{"formula": "gas-phase reaction Al(CH3)3 + SiH3OSiOSiH3 → Al(Si(CH3)(OSiH3)2)(CH3)2", "case": "second reactant: a molecular model of a twofold Si, which is a silylene; surface modeled: silica", "xc": "ωB97X-D3(BJ)", "remark": "the new group bends back onto the metal, which a surface may not allow", "Al–C distance in the product (broken bond) [angstrom]": 3.80, "Mayer bond order of the broken Al-C bond in the product": 0.00, "product Al-Si bond length (bond formed by the reaction) [angstrom]": 2.46, "Mayer bond index for the Al-Si bond formed in the product": 0.85, "product Si-C bond length (bond formed by the reaction) [angstrom]": 1.86, "Mayer bond index for the Si-C bond formed in the product": 1.17}
{"formula": "the reactant complex of the gas-phase ligand exchange Rh(CH2CHCH2)3 + AlH3 → RhH(CH2CHCH2)2 + AlH2(CH2CHCH2)", "case": "singlet", "xc": "ωB97X-D3(BJ)", "Al-C bond distance (bond that forms during the reaction) [angstrom]": 2.88, "Al-C Mayer bond order (bond formed by the reaction)": 0.06}
{"formula": "Al(CH3)3···Si(OH)2(OSiH3)2 reactant complex leading to Al(OSi(OH)(OSiH3)2)(CH3)2 and CH4 in the gas phase", "case": "singlet; second reactant: a molecular model of a geminal silanol; surface modeled: silica", "xc": "ωB97X-D3(BJ)", "length of the Al–C bond that is cleaved in the reaction [angstrom]": 1.97, "Al-C Mayer bond order (bond broken by the reaction)": 1.04, "length of the H–O bond that is cleaved in the reaction [angstrom]": 0.96, "H-O Mayer bond order (bond broken by the reaction)": 0.89, "Al-O bond distance (bond that forms during the reaction) [angstrom]": 2.02, "Al-O Mayer bond order (bond formed by the reaction)": 0.42}
{"formula": "gaseous AlMeCl2(OMe2)", "xc": "PBE0-D3(BJ)", "Al-C bond distance, center to ligand [angstrom]": 1.941, "Al-Cl bond distance, center to ligand [angstrom]": 2.138, "Al-O bond distance, center to ligand [angstrom]": 1.944, "IAO atomic charge at the Al center [e]": 1.03, "net Bader charge on the Al center [e]": 2.41}
{"formula": "the transition state of the gas-phase ligand exchange Rh(CH2CHCHCH2)Cp + Al(CH3)3 → Rh(CH2CHCHCH2)(CH3) + Al(CH3)2Cp", "case": "singlet path, step 1 of 2", "xc": "ωB97X-D3(BJ)", "Al-C bond distance (bond that forms during the reaction) [angstrom]": 2.38, "Al-C Mayer bond order (bond formed by the reaction)": 0.41}
{"formula": "exit-channel complex of the gas-phase AlH(CH3)2 + AlCl3 → AlH(CH3)Cl + Al(CH3)Cl2 ligand exchange", "case": "S = 0", "xc": "ωB97X-D3(BJ)", "Al-C bond distance (bond that forms during the reaction) [angstrom]": 1.92, "Al-C Mayer bond order (bond formed by the reaction)": 1.16}
{"formula": "gaseous AlMe3(NMe3)", "xc": "PBE0-D3(BJ)", "Al-C bond distance, center to ligand [angstrom]": 1.983, "Al-N bond distance, center to ligand [angstrom]": 2.093, "IAO atomic charge at the Al center [e]": 1.04, "net Bader charge on the Al center [e]": 2.35}
{"formula": "Cu", "sg": "Fm-3m", "case": "Al-C pair (Al on Cu's site and interstitial C), 108-site supercell", "xc": "r²SCAN", "pair separation r(Al–C) for the most stable structure identified [angstrom]": 4.04}
{"formula": "gaseous AlMe(OMe)⁺", "case": "singlet, cation of: methoxo(methyl)aluminium", "xc": "ωB97X-D3(BJ)", "Al–C interatomic distance (central atom to ligand) [angstrom]": 1.905, "interatomic distance d(Al-O) [angstrom]": 1.598, "bond angle ∠(C–Al–O) [°]": 180}
{"formula": "gaseous [AlMe2(NMe2)]2", "xc": "PBE0-D3(BJ)", "Al-C bond distance, center to ligand [angstrom]": 1.966, "Al-N bond distance, center to ligand [angstrom]": 1.973, "IAO atomic charge at the Al center [e]": 1.10, "net Bader charge on the Al center [e]": 2.38, "d(M···M), M = central atom [angstrom]": 2.788}
{"formula": "precursor complex in the gas-phase ligand metathesis of Rh(CH2CHCH2)(CO)2 with AlH3 giving RhH(CO)2 and AlH2(CH2CHCH2)", "case": "S = 0", "xc": "ωB97X-D3(BJ)", "Al-C bond distance (bond that forms during the reaction) [angstrom]": 3.22, "Al-C Mayer bond order (bond formed by the reaction)": 0.00}
{"formula": "reactant complex of the gas-phase ligand exchange Pt(MeCp)(CH3)3 + AlH(CH3)2 → PtH(MeCp)(CH3)2 + Al(CH3)3", "case": "S = 0", "xc": "ωB97X-D3(BJ)", "Al-C bond distance (bond that forms during the reaction) [angstrom]": 3.75, "Al-C Mayer bond order (bond formed by the reaction)": 0.00}
{"formula": "intermediate of the gas-phase ligand exchange Ru(EtCp)2 + AlCl3 → Ru(EtCp)Cl + Al(EtCp)Cl2", "case": "singlet, both breaking and forming bonds present", "xc": "ωB97X-D3(BJ)", "Al-C bond distance (bond that forms during the reaction) [angstrom]": 1.97, "Al-C Mayer bond order (bond formed by the reaction)": 0.87}
{"formula": "gaseous Al(CH2CHCH2)(N(CH3)2)2", "xc": "PBE0-D3(BJ)", "Al–C distance, centre to ligand [angstrom]": 1.97, "Al–N distance, centre to ligand [angstrom]": 1.779, "IAO atomic charge at the Al center [e]": 1.16, "q_Bader of the central Al [e]": 2.38}
{"formula": "gas-phase silylation reaction Al(CH3)2Cl + SiHCl3 → Al(SiCl3)(CH3)Cl + CH4", "xc": "ωB97X-D3(BJ)", "Al–C bond distance (reacting bond, first reactant) [angstrom]": 1.94, "Mayer bond order of the reacting Al-C bond in the first reactant": 1.10, "Hirshfeld charge of Al in the first reactant [e]": 0.58, "separation between the H and Si atoms of the second reactant's reacting bond [angstrom]": 1.47, "Mayer bond order of the reacting H-Si bond in the second reactant": 0.94}
{"formula": "gaseous AlMe2(SiH3)⁻", "case": "doublet, anion of: dimethyl(silyl)aluminium", "xc": "ωB97X-D3(BJ)", "Al–C interatomic distance (central atom to ligand) [angstrom]": 2.013, "interatomic distance d(Al-Si) [angstrom]": 2.486, "θ(C–Al–C) [°]": 111, "bond angle ∠(C–Al–Si) [°]": 110}
{"formula": "the reactant complex of the gas-phase ligand exchange SiCl(CH3)3 + AlH3 → SiHCl(CH3)2 + AlH2(CH3)", "case": "singlet", "xc": "ωB97X-D3(BJ)", "Al-C bond distance (bond that forms during the reaction) [angstrom]": 3.65, "Al-C Mayer bond order (bond formed by the reaction)": 0.00}
{"formula": "product complex of the gas-phase ligand exchange Al(CH3CH(CH3)O)(CH3)2 + AlH3 → AlH(CH3CH(CH3)O)(CH3) + AlH2(CH3)", "case": "S = 0", "xc": "ωB97X-D3(BJ)", "Al-C bond distance (bond that forms during the reaction) [angstrom]": 1.95, "Al-C Mayer bond order (bond formed by the reaction)": 1.11}
{"formula": "exit-channel complex of the gas-phase Al(CH3)2Cl + SiH2Cl2 → AlH(CH3)Cl + SiHCl2CH3 ligand exchange", "case": "S = 0", "xc": "ωB97X-D3(BJ)", "length of the Al–C bond that is cleaved in the reaction [angstrom]": 4.49, "Al-C Mayer bond order (bond broken by the reaction)": 0.00, "length of the Si–H bond that is cleaved in the reaction [angstrom]": 3.68, "Si-H Mayer bond order (bond broken by the reaction)": 0.00, "Al-H bond distance (bond that forms during the reaction) [angstrom]": 1.58, "Al-H Mayer bond order (bond formed by the reaction)": 0.96}
{"formula": "transition state of the gas-phase ligand exchange Ni(CH2CHCH2)Cp + AlH3 → NiH(CH2CHCH2) + AlH2Cp", "case": "2-step reaction in the singlet state, step 1", "xc": "ωB97X-D3(BJ)", "Al-C bond distance (bond that forms during the reaction) [angstrom]": 2.20, "Al-C Mayer bond order (bond formed by the reaction)": 0.52}
{"formula": "the reactant complex of the gas-phase ligand exchange Al(CH3)2Cl + Al(C2H5)3 → Al(C2H5)(CH3)Cl + Al(C2H5)2(CH3)", "case": "singlet", "xc": "ωB97X-D3(BJ)", "Al-C distance (shorter bond that the reaction breaks) [Å]": 1.95, "Al-C Mayer bond order (shorter bond that the reaction breaks)": 1.16, "Al-C distance (longer bond that the reaction breaks) [Å]": 2.14, "Al-C Mayer bond order (longer bond that the reaction breaks)": 0.57, "bond distance d_Al–C of the shorter bond created by the reaction [angstrom]": 2.13, "Al–C bond order (Mayer) for the shorter of the bonds formed in the reaction": 0.55}
{"formula": "intermediate of the gas-phase ligand exchange RhCp(CO)2 + Al(CH3)3 → Rh(CH3)(CO)2 + Al(CH3)2Cp", "case": "singlet state, off-pathway, with both old and new bonds present", "xc": "ωB97X-D3(BJ)", "Al-C bond distance (bond that forms during the reaction) [angstrom]": 2.14, "Al-C Mayer bond order (bond formed by the reaction)": 0.78}
{"formula": "reaction intermediate of Al(CH3)2Cl + Al(C2H5)3 → Al(C2H5)(CH3)Cl + Al(C2H5)2(CH3) (ligand exchange, gas phase)", "case": "singlet, both breaking and forming bonds present", "xc": "ωB97X-D3(BJ)", "Al-C distance (shorter bond that the reaction breaks) [Å]": 2.09, "Al-C Mayer bond order (shorter bond that the reaction breaks)": 0.61, "Al-C distance (longer bond that the reaction breaks) [Å]": 2.16, "Al-C Mayer bond order (longer bond that the reaction breaks)": 0.53, "bond distance d_Al–C of the shorter bond created by the reaction [angstrom]": 2.10, "Al–C bond order (Mayer) for the shorter of the bonds formed in the reaction": 0.59}
{"formula": "reactant complex of the gas-phase ligand exchange Rh(cod)Cp + AlH3 → RhH(cod) + AlH2Cp", "case": "singlet; cod: 1,5-cyclooctadiene", "xc": "ωB97X-D3(BJ)", "Al-C bond distance (bond that forms during the reaction) [angstrom]": 2.85, "Al-C Mayer bond order (bond formed by the reaction)": 0.09}